Calculated properties

Within r²SCAN-D4//ωB97X-D3(BJ), gaseous RhCl(NH2)⁺ (triplet, cation of: amidochlororhodium) is found to have a relative electronic energy of the quintet state (triplet = 0) of 0.40 eV. Within B2GP-PLYP-D3(BJ)//ωB97X-D3(BJ), gaseous WCl2(NH2)⁻ (triplet, anion of: amidodichlorotungsten) (remark: a ground state's spin is unsure) is found to have a relative electronic energy of the quintet state (triplet = 0) of 0.18 eV. gaseous RuF2Cl2 (name: dichlorodifluororuthenium) was studied in PBE0-D3(BJ)//ωB97X-D3(BJ) (remark: a ground state's spin is unsure), where its relative electronic energy of the quintet state (triplet = 0) equals -0.12 eV and its triplet-to-singlet electronic energy change equals 0.12 eV. gaseous Mo(allyl)(CO)⁻ (triplet, anion of: (allyl)(carbonyl)molybdenum) was studied in PBE0-D3(BJ)//ωB97X-D3(BJ) (remark: a ground state's spin is unsure), where its relative electronic energy of the quintet state (triplet = 0) equals 0.04 eV. Within PBE0-D3(BJ)//ωB97X-D3(BJ), gaseous TiCp⁻ (triplet, anion of: (cyclopentadienyl)titanium) (remark: a ground state's spin is unsure) is found to have a relative electronic energy of the quintet state (triplet = 0) of -0.04 eV. gaseous WCpH (name: (cyclopentadienyl)hydridotungsten) was studied in r²SCAN-D4//ωB97X-D3(BJ), where its relative electronic energy of the quintet state (triplet = 0) equals 0.27 eV. Within B2GP-PLYP-D3(BJ)//ωB97X-D3(BJ), gaseous RuClBr2⁺ (triplet, cation of: dibromochlororuthenium) (remark: a ground state's spin is unsure) is found to have a relative electronic energy of the quintet state (triplet = 0) of 0.17 eV. Within PBE0-D3(BJ)//ωB97X-D3(BJ), gaseous OsCp⁻ (triplet, anion of: (cyclopentadienyl)osmium) (remark: a ground state's spin is unsure) is found to have a relative electronic energy of the quintet state (triplet = 0) of 0.27 eV. gaseous MoMe(CO)2⁺ (triplet, cation of: dicarbonyl(methyl)molybdenum) was studied in ωB97M-V//ωB97X-D3(BJ), where its relative electronic energy of the quintet state (triplet = 0) equals 0.23 eV. gaseous RhFCl⁺ (triplet, cation of: chlorofluororhodium) was studied in PBE0-D3(BJ)//ωB97X-D3(BJ) (remark: a ground state's spin is unsure), where its relative electronic energy of the quintet state (triplet = 0) equals 0.03 eV. gaseous Mo(O)Et⁻ (triplet, anion of: ethyloxomolybdenum) was studied in r²SCAN-D4//ωB97X-D3(BJ) (remark: a ground state's spin is unsure), where its relative electronic energy of the quintet state (triplet = 0) equals -0.18 eV. gaseous RuH⁻ (triplet, anion of: ruthenium monohydride) was studied in ωB97M-V//ωB97X-D3(BJ) (remark: spin-contaminated), where its relative electronic energy of the quintet state (triplet = 0) equals 0.34 eV.